Compound, Symmetry, Method, Remark, ΔE_mix vs. P-421c Pd4Se and P-421c Pd4S [meV per atom]
ordered Pd4Se0.5S0.5, P-4, LDA, doubtful: it includes the strain energy of another functional's geometry, -0.584